GeTa2O6 in Cc; DFT (r2SCAN); average on-site IFC (Ge): 174 N/m; average on-site IFC (Ta): 518 N/m; average on-site IFC (O): 230 N/m
CdCrF6 in R-3; r2SCAN+U; average on-site IFC (Cd): 150 N/m; average on-site IFC (Cr): 589 N/m; average on-site IFC (F): 131 N/m
Cu(IO3)2·2H2O in P2_1/c; r2SCAN+rVV10; average on-site IFC (Cu): 220 N/m; average on-site IFC (H): 226 N/m; average on-site IFC (I): 602 N/m; average on-site IFC (O): 296 N/m
PaCl5 in C2/c; r2SCAN+rVV10; average on-site IFC (Pa): 321 N/m; average on-site IFC (Cl): 82 N/m
Zr(SeO3)2 in P21/c; DFT (r2SCAN); average on-site IFC (Zr): 346 N/m; average on-site IFC (Se): 557 N/m; average on-site IFC (O): 235 N/m
Na2TcBr6 in P2_1/c; r2SCAN+rVV10; average on-site IFC (Na): 22 N/m; average on-site IFC (Tc): 229 N/m; average on-site IFC (Br): 72 N/m
Li2VO(SO4)2 in I4cm; r2SCAN+U; average on-site IFC (Li): 67 N/m; average on-site IFC (V): 542 N/m; average on-site IFC (S): 1269 N/m; average on-site IFC (O): 374 N/m
Sr2LuRuO6 double perovskite; DFT (r2SCAN); average on-site IFC (Sr): 98 N/m; average on-site IFC (Lu): 267 N/m; average on-site IFC (Ru): 565 N/m; average on-site IFC (O): 178 N/m
eta-Ti3NiAl2N; DFT (r2SCAN); average on-site IFC (Ti): 190 N/m; average on-site IFC (Ni): 155 N/m; average on-site IFC (Al): 187 N/m; average on-site IFC (N): 209 N/m
CsLiHgS2 in Cmme; r2SCAN+rVV10; average on-site IFC (Cs): 24 N/m; average on-site IFC (Li): 41 N/m; average on-site IFC (Hg): 158 N/m; average on-site IFC (S): 102 N/m
CuAlTeS in Cc; DFT (r2SCAN); average on-site IFC (Cu): 60 N/m; average on-site IFC (Al): 160 N/m; average on-site IFC (Te): 143 N/m; average on-site IFC (S): 153 N/m
Tl3BS3 in P2_1/m; DFT (r2SCAN); average on-site IFC (Tl): 27 N/m; average on-site IFC (B): 280 N/m; average on-site IFC (S): 132 N/m
Ca2Zr3O8 in C2/m; DFT (r2SCAN); average on-site IFC (Ca): 117 N/m; average on-site IFC (Zr): 379 N/m; average on-site IFC (O): 187 N/m
Ti3O5 in C2/m; r2SCAN+U; average on-site IFC (Ti): 290 N/m; average on-site IFC (O): 204 N/m
Li2CdSiS4 in Pmn2_1; DFT (r2SCAN); average on-site IFC (Li): 49 N/m; average on-site IFC (Cd): 91 N/m; average on-site IFC (Si): 308 N/m; average on-site IFC (S): 148 N/m
Ba6Zn6ZrS14 in I4/mcm; r2SCAN+rVV10; average on-site IFC (Ba): 60 N/m; average on-site IFC (Zn): 118 N/m; average on-site IFC (Zr): 180 N/m; average on-site IFC (S): 111 N/m
Ba2YInTe5 in Cmc2_1; r2SCAN+rVV10; average on-site IFC (Ba): 56 N/m; average on-site IFC (Y): 93 N/m; average on-site IFC (In): 112 N/m; average on-site IFC (Te): 76 N/m
TiSn2O6 in P42/mnm; DFT (r2SCAN); average on-site IFC (Ti): 291 N/m; average on-site IFC (Sn): 410 N/m; average on-site IFC (O): 225 N/m
M-NdNbO4; DFT (r2SCAN); average on-site IFC (Nd): 214 N/m; average on-site IFC (Nb): 616 N/m; average on-site IFC (O): 213 N/m
K2CaThSe4 in P2/m; r2SCAN+rVV10; average on-site IFC (K): 36 N/m; average on-site IFC (Ca): 76 N/m; average on-site IFC (Th): 171 N/m; average on-site IFC (Se): 81 N/m
CaMg2BiAs in P3m1; r2SCAN+rVV10; average on-site IFC (Ca): 57 N/m; average on-site IFC (Mg): 77 N/m; average on-site IFC (Bi): 106 N/m; average on-site IFC (As): 91 N/m
Cs2MnTiSe4 in Fddd; r2SCAN+rVV10; average on-site IFC (Cs): 22 N/m; average on-site IFC (Mn): 121 N/m; average on-site IFC (Ti): 260 N/m; average on-site IFC (Se): 103 N/m
σ-Ni2P2O7; r2SCAN+U; average on-site IFC (Ni): 173 N/m; average on-site IFC (P): 1010 N/m; average on-site IFC (O): 375 N/m
Li8SnO6 in R-3; DFT (r2SCAN); average on-site IFC (Li): 90 N/m; average on-site IFC (Sn): 440 N/m; average on-site IFC (O): 176 N/m
NbVF6 in P-1; r2SCAN+U; average on-site IFC (Nb): 512 N/m; average on-site IFC (V): 254 N/m; average on-site IFC (F): 118 N/m
U2ZrS5 in Pnma; DFT (r2SCAN); average on-site IFC (U): 117 N/m; average on-site IFC (Zr): 169 N/m; average on-site IFC (S): 115 N/m
SrCu2GeS4 in P3_221; DFT (r2SCAN); average on-site IFC (Sr): 57 N/m; average on-site IFC (Cu): 61 N/m; average on-site IFC (Ge): 250 N/m; average on-site IFC (S): 140 N/m
Rb2HfBrCl5 in I4mm; r2SCAN+rVV10; average on-site IFC (Rb): 19 N/m; average on-site IFC (Hf): 250 N/m; average on-site IFC (Br): 73 N/m; average on-site IFC (Cl): 75 N/m
β-CdP2 in P43212; DFT (r2SCAN); average on-site IFC (Cd): 91 N/m; average on-site IFC (P): 192 N/m
fluorite-type CoF2; r2SCAN+U; average on-site IFC (Co): 153 N/m; average on-site IFC (F): 121 N/m
α-Zn2V2O7; DFT (r2SCAN); average on-site IFC (Zn): 154 N/m; average on-site IFC (V): 770 N/m; average on-site IFC (O): 250 N/m
ordered Mg0.25Cd0.75Te in P-43m; r2SCAN+rVV10; average on-site IFC (Mg): 81 N/m; average on-site IFC (Cd): 76 N/m; average on-site IFC (Te): 103 N/m